Calculated properties

Task: estimate the PET-OMAD-S (machine-learned potential) result for CdSn4S2Se3 in R3m.
Answer: E$_{form}$ -0.29 eV/atom